compound & symmetry & case & functional & remark & result \\
\hline
Ba4CaMg & P4/mmm & (101) surface, ending in Ba over Ba and Ba & r²SCAN & - & work function 2.40 eV \\
diamond-cubic germanium & No. 227 & Ru interstitial (Ru$_\text{i}$), in the growth that favours it most & r2SCAN with HSE06 band edges & further charges may be stable & defect formation energy at mid-gap 3.98 eV \\
GdAtBr$_{2}$ & No. 12 & - & HSE06 & - & computed monolayer bandgap E$_{g}$ 4.15 eV \\
(111) thortveitite-type indium germanate surface & No. 12 & top layer O, then InO, from the bulk band edges & HSE06 & - & valence band maximum below the vacuum level 8.56 eV \\
Bi$_{4}$Au$_{3}$La$_{3}$ & No. 220 & La monovacancy (V$_\text{La}$) & r2SCAN+rVV10 with HSE06 band edges & - & number of unpaired electrons in the 0 charge state 1; number of unpaired electrons in the -1 charge state 0.00; number of unpaired electrons in the -2 charge state 1; number of unpaired electrons in the -3 charge state 0.00 \\
monoclinic HfO2 & P21/c & C on O's site next to W on Hf's site & HSE06 & the host may rearrange around C_O–W_Hf(+8); C_O–W_Hf(+8) may not be converged; the host may rearrange around C_O–W_Hf(+7); C_O–W_Hf(+7) may not be converged; C_O–W_Hf can rearrange into a lower defect & transition level (8+/7+) above E$_{v}$ 1.43 eV; transition level (8+/7+) below E$_{c}$ 4.26 eV \\
Sr2CaBN3 & P4/mmm & neutral B vacancy, B-rich & r²SCAN & - & formation enthalpy 5.00 eV \\
Zr5Ge4 & P41212 & (001) surface, ending in Zr over Zr and Ge & r²SCAN & - & work function 3.26 eV \\